Compound  Space group  System  Functional  Remark  Result
Gd3ScO  Pm-3m  -  PBEsol+SOC  not the ground state  N(E) within ~0.2 eV of EF 1.058 states/eV per atom; largest atomic spin magnetic moment 6.817 Bohr magnetons; maximum absolute local orbital moment 0.056 Bohr magnetons
Ti3Zn2NiInAl2  Amm2  -  r2SCAN  -  N(E) within ~0.2 eV of EF 0.643 states/eV per atom
Mo2CrMn3  R-3m  biaxially strained by +0.5% in the (0001) plane  BLYP  -  N(E) within ~0.2 eV of EF 1.548 states/eV per atom; E_strained − E_unstrained 0.594 meV per atom; mean in-plane stress (negative in compression) 1.758 GPa
Co2HfSi2  I4/mmm  +2.4% shear deformation between [100] and [001]  r2SCAN  -  N(E) within ~0.2 eV of EF 0.429 states/eV per atom; E_strained − E_unstrained 2.957 meV per atom; τ 3.039 GPa
YAu2Si2  I4/mmm  -  r²SCAN+rVV10  -  N(E) within ~0.2 eV of EF 0.226 states/eV per atom
WTaCu2  P-6m2  constrained to the TiTaCu2 lattice  TM  -  N(E) within ~0.2 eV of EF 0.714 states/eV per atom; average vF 4.301 10⁵ m/s
Ti2Zn  P6_3/mmc  constrained to the Ti2Al lattice  r²SCAN+D3(BJ)  doubtful: the cells may be in different spin or electronic states, so their differences needn't come from the stated change  N(E) within ~0.2 eV of EF 0.442 states/eV per atom
YScZn2  P4/mmm  -  HSE06  -  N(E) within ~0.2 eV of EF 0.561 states/eV per atom; average vF 4.733 10⁵ m/s; G_Hill 45.52 GPa; VRH-averaged elastic modulus E 112.0 GPa; elastic stiffness coefficient c11 104.8 GPa; elastic stiffness coefficient c12 51.57 GPa
VWSe2Te2  P-6m2  -  r²SCAN+rVV10+SOC  -  N(E) within ~0.2 eV of EF 0.071 states/eV per atom; largest atomic spin magnetic moment 1.104 Bohr magnetons; maximum absolute local orbital moment 0.001 Bohr magnetons
Y3N2  R-3m  -  HISS  -  N(E) within ~0.2 eV of EF 0.491 states/eV per atom
κ-Co3AlC  Pm-3m  -  PBEsol  -  N(E) within ~0.2 eV of EF 0.520 states/eV per atom
TaNb3C2Sb2  P3m1  -  HSE06  -  N(E) within ~0.2 eV of EF 0.388 states/eV per atom
La3Te2S  P-3m1  -  PBEsol  -  N(E) within ~0.2 eV of EF 0.677 states/eV per atom; G_Hill 29.62 GPa; VRH-averaged elastic modulus E 77.71 GPa; elastic stiffness coefficient c11 106.6 GPa; elastic stiffness coefficient c12 36.82 GPa; elastic stiffness coefficient c13 61.37 GPa
Ru5Cu  P-62m  constrained to the Ru5Pt lattice  r2SCAN  -  N(E) within ~0.2 eV of EF 0.890 states/eV per atom; intraband plasma frequency ωp (isotropic average) 4.175 eV; free-carrier plasma energy in the ab plane 4.073 eV; intraband plasma energy for polarisation parallel to the c axis 4.370 eV; product of resistivity and electron mean free path, averaged over directions 10.37 10⁻¹⁶ Ω m²; basal-plane ρλ 11.01 10⁻¹⁶ Ω m²
Co3Pt  Pm-3m  -  HSEsol  -  N(E) within ~0.2 eV of EF 0.319 states/eV per atom; near-EF spin polarization -60.51 %; largest atomic spin magnetic moment 2.165 Bohr magnetons
MgZrNi2  P4/mmm  -  HSE06  -  N(E) within ~0.2 eV of EF 0.511 states/eV per atom; average vF 6.016 10⁵ m/s; G_Hill 44.55 GPa; VRH-averaged elastic modulus E 115.0 GPa; elastic stiffness coefficient c11 156.4 GPa; elastic stiffness coefficient c12 86.01 GPa
NbCo4Al  F-43m  uniaxial strain ∥ [001]: -1.5%  HSE06  -  N(E) within ~0.2 eV of EF 0.549 states/eV per atom; E_strained − E_unstrained 1.792 meV per atom; uniaxial stress (+ tensile, − compressive) -3.411 GPa
RuPtAgAl3  Amm2  -  BLYP  -  N(E) within ~0.2 eV of EF 0.503 states/eV per atom
Ti2P  P-62m  -  HISS  -  N(E) within ~0.2 eV of EF 0.585 states/eV per atom
BaTlSe6I  P-6m2  -  HISS+SOC  doubtful  N(E) within ~0.2 eV of EF 0.248 states/eV per atom
Ca2ZnNi2  Immm  biaxially strained by +0.8% in the (100) plane  LDA  -  N(E) within ~0.2 eV of EF 0.515 states/eV per atom
Ca2YS3  P-3m1  uniaxial strain ∥ [0001]: -3%  r²SCAN+D3(BJ)  -  N(E) within ~0.2 eV of EF 0.223 states/eV per atom; E_strained − E_unstrained 6.205 meV per atom; uniaxial stress (+ tensile, − compressive) -2.968 GPa
ScAgO  P4/nmm  -  PBEsol+U  -  N(E) within ~0.2 eV of EF 0.234 states/eV per atom
ScZrW4  F-43m  -  PBEsol  -  N(E) within ~0.2 eV of EF 0.659 states/eV per atom; G_Hill 82.91 GPa; VRH-averaged elastic modulus E 220.1 GPa; elastic stiffness coefficient c11 303.1 GPa; elastic stiffness coefficient c12 166.6 GPa; elastic stiffness coefficient c44 94.41 GPa
ZrTaSe3Te  P3m1  external pressure of 4 GPa  rVV10  -  N(E) within ~0.2 eV of EF 0.799 states/eV per atom
Ti2TaAl5  Pmmm  -  vdW-DF-cx  -  N(E) within ~0.2 eV of EF 0.411 states/eV per atom
NiAuSn  I4/mmm  uniaxial strain ∥ [100]: +1.5%  HISS+SOC  -  N(E) within ~0.2 eV of EF 0.405 states/eV per atom
Hg5S4Se  I4/mmm  constrained to the Pb5S4Se lattice  r2SCAN  -  N(E) within ~0.2 eV of EF 0.668 states/eV per atom
Ti3Nb2Au  P4/mmm  -  r2SCAN  -  N(E) within ~0.2 eV of EF 1.347 states/eV per atom; intraband plasma frequency ωp (isotropic average) 4.861 eV; free-carrier plasma energy in the ab plane 5.484 eV; intraband plasma energy for polarisation parallel to the c axis 3.278 eV; product of resistivity and electron mean free path, averaged over directions 7.267 10⁻¹⁶ Ω m²; basal-plane ρλ 5.748 10⁻¹⁶ Ω m²
Hf2FeRh  P4/mmm  -  MGGAC  -  N(E) within ~0.2 eV of EF 0.525 states/eV per atom; average vF 4.655 10⁵ m/s; near-EF spin polarization 41.26 %; largest atomic spin magnetic moment 1.432 Bohr magnetons
TaCuAl2  P4/mmm  -  WC  -  N(E) within ~0.2 eV of EF 0.253 states/eV per atom; average vF 6.521 10⁵ m/s
HfTaN2  P6_3/mmc  -  HSE06  doubtful  N(E) within ~0.2 eV of EF 0.379 states/eV per atom